Compound	Symmetry	Case	lab value	Functional	Remark	Surface energy per unit area [J/m2]
O6SnTa2	#12	(110) surface plane, 10.6 Å thick film	-	DFT-r2SCAN	-	0.6
CaIrMg2	#63	(100) surface plane, 10.6 Å thick film	-	r2SCAN+SOC	doubtful: it includes the strain energy of another functional's geometry	1.1
PdSeY2	#166	(11-20) surface plane, 3.9 Å thick film	-	SevenNet-l3i5 (machine-learned potential)	-	0.7
B2 iron monosilicide	-	(110) surface plane, 5.8 Å thick film	-	DFT-HSE06	doubtful: it includes the strain energy of another functional's geometry	2.3
Co (cobalt metal)	#166	(0001) surface plane, 14.7 Å thick film	Co (phase not stated): mean surface energy = 2.282 J/m² (high temperature, printed temperature unit doubtful)	PET-OMat-S (machine-learned potential)	-	2.2
HfSnS2	R-3m	(11-20) surface, 13.9 Å film	-	DFT-HSE06	doubtful: it includes the strain energy of another functional's geometry	0.7
CaIrY	#216	(110) surface plane, 16.6 Å thick film	-	optB86b-vdW	doubtful: it includes the strain energy of another functional's geometry	1.1
NiSe4V2	#12	(010) surface plane, 6.7 Å thick film	-	r2SCAN+rVV10	doubtful: it includes the strain energy of another functional's geometry	0.8
AuZn5	P-62m	(10-10) surface, 8.2 Å film	-	DFT-PBEsol	-	1.1
V2Fe	P-3m1	(11-20) surface, 8.1 Å film	-	HISS	doubtful: it includes the strain energy of another functional's geometry	3.5
PdPtZr6	#139	(100) surface plane, 11.7 Å thick film	-	DFT (LDA)	doubtful: it includes the strain energy of another functional's geometry	2.0
Sc3Hf2ZrN6	C2/m	(010) surface, 4.8 Å film	-	HSEsol	doubtful: it includes the strain energy of another functional's geometry	3.5